Simulation summary

| compound | symmetry | case | functional | result |
|---|---|---|---|---|
| Mn4AlC | I422 | - | SevenNet-l3i5 (machine-learned potential) | G_VRH 70.97 GPa; Young's modulus (Voigt–Reuss–Hill average) 181.8 GPa; stiffness matrix element C11 213.7 GPa; stiffness matrix element C12 86.03 GPa; stiffness matrix element C13 99.04 GPa; stiffness matrix element C33 259.4 GPa |
| hcp Cd | P63/mmc | at 3 GPa | r²SCAN | mean density of states in a window of roughly ±0.2 eV centred on E_F 0.198 states/eV per atom; mean Fermi velocity ⟨v_F⟩ 15.16 10⁵ m/s; polarization-averaged intraband plasma energy 8.138 eV; intraband plasma frequency ω_p (E ∥ ab) 7.897 eV; c-axis unscreened plasma energy 8.599 eV; ρ_0λ averaged over transport directions 12.12 10⁻¹⁶ Ω m² |